Calculations on monoclinic C₇H₄O₂SZn [C2/c] with HSE06 yield a calculated band gap of 3.71 eV.